{"formula": "2H-copper aluminum oxide", "case": "neutral O-site vacancy, oxygen-rich environment", "xc": "DFT-r2SCAN", "E_form [eV]": 6.14}
{"formula": "Na2MnTeO6", "sg": "P-31c", "case": "neutral O-site vacancy, oxygen-rich environment", "xc": "r²SCAN+rVV10", "E_form [eV]": 3.50}
{"formula": "NiHf(BO3)2", "sg": "P2/c", "case": "neutral O vacancy, O-rich", "xc": "r²SCAN+U", "E_form [eV]": 6.53}
{"formula": "Hf7Nb2N9", "sg": "Fm-3m", "case": "neutral N vacancy, N-rich", "xc": "DFT-PBEsol", "E_form [eV]": 0.81}
{"formula": "Heusler Ru2TiAl", "sg": "Fm-3m", "case": "neutral Ru-site vacancy, ruthenium-rich environment", "xc": "DFT-r2SCAN", "E_form [eV]": 2.39}
{"formula": "VSbO5", "sg": "C2/c", "case": "neutral O vacancy, O-rich", "xc": "DFT-r2SCAN", "E_form [eV]": 2.67}
{"formula": "La6PdI8", "sg": "R-3", "case": "neutral I-site vacancy, iodine-rich environment", "xc": "r²SCAN+rVV10", "E_form [eV]": 3.02}
{"formula": "Be3BN3", "sg": "P63/mmc", "case": "neutral B-site vacancy, boron-rich environment", "xc": "DFT-r2SCAN", "E_form [eV]": 6.07}
{"formula": "Cu3AsTe4", "sg": "I-42m", "case": "neutral Cu-site vacancy, copper-rich environment", "xc": "r²SCAN+rVV10", "E_form [eV]": 0.34}
{"formula": "NaTlCu12Al16Th2O48", "sg": "Fm-3", "case": "neutral O-site vacancy, oxygen-rich environment", "xc": "DFT-r2SCAN", "E_form [eV]": 2.45}
{"formula": "In2Si2O7 (indium disilicate)", "sg": "C2/m", "case": "neutral O-site vacancy, oxygen-rich environment", "xc": "DFT-HSE06", "E_form [eV]": 5.23}
{"formula": "KB4CN3", "sg": "Pmm2", "case": "neutral N-site vacancy, nitrogen-rich environment", "xc": "DFT-r2SCAN", "E_form [eV]": 7.07}
{"formula": "YScIr2", "sg": "Fm-3m", "case": "neutral Y-site vacancy, yttrium-rich environment", "xc": "DFT-r2SCAN", "E_form [eV]": 3.93}
{"formula": "MnCoAl2", "sg": "R-3m", "case": "neutral Mn vacancy, Mn-rich", "xc": "DFT-r2SCAN", "E_form [eV]": 0.52}
{"formula": "AgGaO2", "sg": "P-4m2", "case": "neutral Ga vacancy, Ga-rich", "xc": "DFT-r2SCAN", "E_form [eV]": 8.14}
{"formula": "LiAg3Ta4O12", "sg": "R3", "case": "neutral O vacancy, O-rich", "xc": "DFT-r2SCAN", "E_form [eV]": 4.87}
{"formula": "monoclinic Nb12O29", "case": "neutral O-site vacancy, oxygen-rich environment", "xc": "DFT-r2SCAN", "E_form [eV]": 4.62}
{"formula": "NaSr5Zn6O12", "sg": "Pmn21", "case": "neutral O-site vacancy, oxygen-rich environment", "xc": "DFT-r2SCAN", "E_form [eV]": 0.87}
{"formula": "SrLaScZrO6", "sg": "Pc", "case": "neutral O vacancy, O-rich", "xc": "DFT-r2SCAN", "E_form [eV]": 6.88}
{"formula": "Sc2InO", "sg": "Cmcm", "case": "neutral In vacancy, In-rich", "xc": "DFT-r2SCAN", "E_form [eV]": 2.41}
{"formula": "Ti6PtCd", "sg": "Pm-3", "case": "neutral Cd-site vacancy, cadmium-rich environment", "xc": "DFT-r2SCAN", "E_form [eV]": 2.84}
{"formula": "BeZnSi2As4", "sg": "P-42c", "case": "neutral Zn-site vacancy, zinc-rich environment", "xc": "DFT-r2SCAN", "E_form [eV]": 2.79}
{"formula": "Sc3Mn3Al7Si5", "sg": "P63/mmc", "case": "neutral Mn-site vacancy, manganese-rich environment", "xc": "DFT-r2SCAN", "E_form [eV]": 2.37}
{"formula": "KTl3Cr2V2Cl10F2", "sg": "P1", "case": "neutral V vacancy, V-rich", "xc": "DFT-r2SCAN", "E_form [eV]": 0.87}
{"formula": "Hf2Ru", "sg": "P-3m1", "case": "neutral Hf-site vacancy, hafnium-rich environment", "xc": "DFT-PBEsol", "E_form [eV]": -0.56}
{"formula": "CoMn3MoN5", "sg": "P63mc", "case": "neutral N-site vacancy, nitrogen-rich environment", "xc": "DFT-r2SCAN", "E_form [eV]": 0.23}
{"formula": "Sc2AgZn", "sg": "Fm-3m", "case": "neutral Zn-site vacancy, zinc-rich environment", "xc": "DFT-r2SCAN", "E_form [eV]": 1.66}
{"formula": "K3Li4Ba4Zn4GaF24", "sg": "R3m", "case": "neutral Zn-site vacancy, zinc-rich environment", "xc": "DFT-r2SCAN", "E_form [eV]": 1.52}
{"formula": "Fe5Pt4", "sg": "I4/mmm", "case": "neutral Fe-site vacancy, iron-rich environment", "xc": "DFT-r2SCAN", "E_form [eV]": 1.41}
{"formula": "SrLaCuTiO6", "sg": "P2/c", "case": "neutral O-site vacancy, oxygen-rich environment", "xc": "DFT-r2SCAN", "E_form [eV]": 0.47}
{"formula": "NbRuB2", "sg": "Pnma", "case": "neutral Nb-site vacancy, niobium-rich environment", "xc": "DFT-r2SCAN", "E_form [eV]": 2.95}
{"formula": "Gd8Si4O19", "sg": "P21", "case": "neutral Si-site vacancy, silicon-rich environment", "xc": "DFT-r2SCAN", "E_form [eV]": -0.21}